DFT results

free-standing 2H-MoSe2 monolayer with Cu at the Se site by rev-vdW-DF2 => most stable charge with Fermi level in mid gap 0.00 e
otherwise H-passivated Si(001)-2×1 surface, reaction Si4H10(g) → Si2H5* + Si2H5* (dissociative adsorption) at the two atoms of one dimer (bare Si and bare Si), 2.36 nm² surface cell by transition-state theory on HSE06-D3(BJ)//r²SCAN+rVV10 (remark: r2SCAN+rVV10 missed its lab check on barriers; a lower path may exist) => log10 of the rate of crossing the barrier in s⁻¹ (from the gas at 1 Torr, per free site, 400 °C) 0.3, log10 of the rate of crossing the barrier in s⁻¹ (from the gas at 1 Torr, per free site, 600 °C) 0.4, log10 of the rate of crossing the barrier in s⁻¹ (from the gas at 1 Torr, per free site, 800 °C) 0.5, log10 of the rate of crossing the barrier in s⁻¹ (from the gas at 1 Torr, per free site, 1000 °C) 0.6, log10 of the rate constant of crossing the barrier in s⁻¹ (from the adsorbed state, 400 °C) 5.7, log10 of the rate constant of crossing the barrier in s⁻¹ (from the adsorbed state, 600 °C) 7.6
low-density a-InGaZnO4 (ρ = 5.53 g/cm³), O atom (neighbours Ga at 1.84 Å (which has 4 O), Ga at 1.87 Å (4 O), Zn at 2.00 Å (4 O); 2.7 Å from the defect) at an O vacancy holding one H (charge -1; as H on metal; the missing O was bonded to 1 In, 1 Ga and 1 Zn; nearest metals Zn at 1.8 Å, In at 2.4 Å, Ga at 2.8 Å, In at 2.9 Å and Zn at 3.0 Å) by HSE06 ΔSCF on r²SCAN geometries (remark: not checked against measurements; a learned potential made the glass; metals trap two of the electrons, and in HSE06 such forms are almost never as stable as charge +1; includes a lasting rearrangement of the glass; without the cell's charged background, about 0.2 eV higher per unit of positive charge) => core-level O 1s binding-energy shift (relative to its element's mean in the defect-free film) 0.94 eV
Ge_Se defect in a free-standing InSe monolayer by rev-vdW-DF2 (remark: not checked against measurements) => formation energy when neutral (from diamond-structure Ge and solid Se) 2.56 eV
bare molybdenum(110) versus amorphous HfO2, OH coverage 6.7 nm⁻², initial uptake of trimethylgallium with no inhibitor, precursor gas at 10 Pa by transition-state theory on r²SCAN+rVV10 (no better than guessing on published processes) (remark: this method missed its lab check on sticking probabilities; first steps on ideal surfaces, not a film's selectivity; one patch of a glass that a learned potential made; this approach missed its lab check on selectivity; uptake on Mo(110) may be too high) => log10 of the uptake rate on Mo(110) over that on HfO2 (150 °C) 0.0, log10 of the uptake rate on Mo(110) over that on HfO2 (250 °C) 0.2, log10 of the uptake rate on Mo(110) over that on HfO2 (350 °C) 0.8
acac* + HCOOH* → Hacac* + HCOO* on Mo(110), Hacac: acetylacetone (enol), acac: acetylacetonate by rev-vdW-DF2 (remark: not checked against measurements) => reaction energy (each species adsorbed separately) 0.10 eV
Q³ α-cristobalite SiO2(101) surface (4.9 SiOH nm⁻²), band of the bend of CH bonded to two C and Hf (mixed with the C-C stretch of CH bonded to two C and Hf; the highest in wavenumber of 5 such; 2 modes per cell) at the reacting site before the step O-Hf(C5H5)(NMe2)2* → O-HfH(C5H5)(NMe2)* + MeN=CH2 (earlier: HfCp(NMe2)3 binds at O-H and loses NMe2 as HNMe2), cell area 1.6 nm² by rev-vdW-DF2 (remark: not checked against measurements) => infrared intensity (per cell, field normal to the surface) 3.4 km/mol
3C-SiC (F-43m), vacancy of C next to a vacancy of Si, 3C polytype, charge +1, spin 3/2, about C3v symmetry, nucleus: Si with 3 C at 1.86 to 1.87 Å, 3.78 Å from the atom with the most spin, mean of 3 alike by DD-PBE0 on HSE06 geometries (remark: a state with opposed spins is lower; not HSE06's ground state; the isotropic part lacks core polarization) => isotropic ²⁹Si hyperfine coupling a -1.43 MHz, axial ²⁹Si hyperfine coupling b (A∥ = a + 2b) -0.37 MHz